First-principles data

With r²SCAN+rVV10, we obtain for Hf0.5Zr0.5O2 in the tetragonal P42/nmc structure with Sc replacing 6.25% of the cations, charge-balanced by vacancies on 1.56% of the O sites (clamped to the polar phase's (111) plane at +2% biaxial strain, in its own lowest orientation, one quasi-random Hf15Zr15Sc2O63 cell) (remark: the tetragonal cell is distorted, and is tetragonal only on average) a mean Bader charge of Sc of 2.12 e, a mean Bader charge of Hf of 2.73 e, a mean Bader charge of Zr of 2.69 e and a mean Bader charge of O of -1.36 e.